{"compound": "GeSi₃O₈", "space_group": "C2", "system": "neutral V_Si defect (site 2 of 2), 24-atom cell", "method": "PBE0@PBE", "theoretical gap between filled and empty levels [eV]": 3.180, "net spin moment of the cell [μB]": 4, "largest spin moment on one atom [μB]": 0.587}
{"compound": "W₂MoO₉", "space_group": "Cmmm", "method": "r2SCANh", "theoretical band gap [eV]": 1.13}